Calculations on CoLa₃Sn₇ in Amm2 with r2SCAN yield a real part of the dielectric function at 633 nm of -2.6 and an imaginary part of the dielectric function at 633 nm of 25. Calculations on Al₈MgY₃ in R3m with r2SCAN yield a ρ × λ (worst axis) of 23.2 ×10⁻¹⁶ Ω m². Calculations on Ca4Rh7Sb6 in Im-3m with r2SCAN yield a plasma frequency of 2.29 eV, an rms electron group velocity at EF of 3.26 ×10⁵ m/s and a ρ0λ product of 32.1 ×10⁻¹⁶ Ω m². With r2SCAN, we obtain for Au₃Ga₂Pd₃ in P6̄2m a calculated band-gap energy (incl. SOC) of 0.00 eV. With HSE06, we obtain for C₅H₅CoN₂S₂ in P2₁/c a calculated direct band gap of 2.97 eV and a calculated band-gap energy (incl. SOC) of 2.86 eV. Calculations on LaAu8Bi3 in R3m with r2SCAN yield an imaginary part of the dielectric constant due to interband transitions at 0.5 eV of 49, an imaginary part of the dielectric constant due to interband transitions at 0.75 eV of 52, an imaginary part of the dielectric constant due to interband transitions at 1 eV of 45, an imaginary part of the dielectric constant due to interband transitions at 1.25 eV of 36, an imaginary part of the dielectric constant due to interband transitions at 1.5 eV of 41 and an imaginary part of the dielectric constant due to interband transitions at 2 eV of 29. With r²SCAN+U, we obtain for Cr₂O₁₅P₅ in P2/c an effective mass of holes in a direction inclined at 28° to [101] of 9.2 m0 and a hole effective mass along b of 19 m0. With r2SCAN, we obtain for La₄Mg₃Ni₂ in P2/m a perceptual lightness L* of 81, a CIE 1976 a* coordinate of -3, a CIELAB b* of 6 and a chroma in the CIE L*a*b* colour space of 7. Calculations on FMoNb₁₅O₄₀ in C2 with r2SCAN yield a mean Nb Bader volume of 9.3 Å³, a mean Mo Bader volume of 10.4 Å³, a mean O Bader volume of 15.2 Å³ and a mean F Bader volume of 13.2 Å³. Calculations on Sc3Co2Cu in P4/mmm with r2SCAN yield a Cu NQCC (absolute value) of 7.93 MHz and a frequency of the uppermost Cu NQR line of 3.96 MHz. With r2SCAN, we obtain for AuCa₄CuN₂ in Amm2 a mean Ca Bader volume of 13.9 Å³, a mean Cu Bader volume of 26.0 Å³, a mean Au Bader volume of 32.5 Å³ and a mean N Bader volume of 20.5 Å³. With r2SCAN, we obtain for Zr6Os7Ga16 in Fm-3m a N(EF) including spin-orbit coupling of 0.54 per eV per atom. With r2SCAN, we obtain for AuGa₈Mg₂ in P4/mmm an imaginary part of the dielectric constant due to interband transitions at 0.5 eV of 174, an imaginary part of the dielectric constant due to interband transitions at 0.75 eV of 106, an imaginary part of the dielectric constant due to interband transitions at 1 eV of 75, an imaginary part of the dielectric constant due to interband transitions at 1.25 eV of 53, an imaginary part of the dielectric constant due to interband transitions at 1.5 eV of 45 and an imaginary part of the dielectric constant due to interband transitions at 2 eV of 27. Calculations on N₆YZr₅ in C2/m with r2SCAN yield a C11 of 443 GPa, a C12 of 138 GPa, a C13 of 156 GPa, a C22 of 444 GPa, a C23 of 161 GPa and a C33 of 421 GPa. With HSE06, we obtain for BaO₉V₄ in P2/c a calculated direct band gap of 2.55 eV. Calculations on AuCa₂P in Fm3̄m with r2SCAN yield a Ca–Au nearest-neighbor distance of 3.09 angstrom and a Ca–P nearest-neighbor distance of 3.09 angstrom. With r2SCAN, we obtain for Al₆Cu₆Sr in Immm a perceptual lightness L* of 81, a CIE 1976 a* coordinate of 0.00, a CIELAB b* of 0.00 and a chroma in the CIE L*a*b* colour space of 1. Calculations on AcCa₂KSe₄ in P2/m with r²SCAN+rVV10 yield an electron density-of-states effective mass of 0.69 m0, a conduction-band effective DOS at 300 K of 1.4e+19 cm⁻³, an energy separation between the two lowest conduction bands of 1.61 eV, an effective mass of holes of 0.91 m0, a hole density-of-states effective mass of 0.98 m0 and an effective density of states in the valence band at 300 K of 2.4e+19 cm⁻³. With r²SCAN+U, we obtain for Fe₃Mn₁₃O₃₂ in C2/m a mean Mn Bader volume of 6.8 Å³, a mean Fe Bader volume of 6.8 Å³ and a mean O Bader volume of 12.9 Å³. With r²SCAN+rVV10, we obtain for LaSc₂Te₄ in Cmcm a ρ × λ (worst axis) of 71.9 ×10⁻¹⁶ Ω m². Calculations on Au8Zn5Ga in I-4 with r2SCAN yield a volume of 17.1 A^3/atom. Calculations on Tl3Nd2HoS6 in C2/m with r²SCAN+rVV10 yield an electron mass 2° off the a-axis of 0.65 m0, a me* along b of 0.82 m0 and an electron effective mass at 2° from the normal to the ab plane of 5.0 m0. With r2SCAN, we obtain for As₂LaRh₂ in C2/m a rigidity modulus of 41.0 GPa, a tensile modulus of 108 GPa, a Poisson's ratio ν of 0.32, a volumetric mass density of 8.47 g/cm3, an incompressibility K of 90.7 GPa and a universal anisotropy index A^U of 2.1. Calculations on Co6ZnAs4 in P-6m2 with r2SCAN yield a number of electrons in occupied 3d states per Co atom of 8.0, an EF-referenced center of mass of the occupied Co 3d partial DOS of -1.97 eV, a number of electrons in occupied 3d states per Zn atom of 10, an EF-referenced center of mass of the occupied Zn 3d partial DOS of -7.92 eV, a number of electrons in occupied 4s states per As atom of 1.6 and an EF-referenced center of mass of the occupied As 4s partial DOS of -12.54 eV.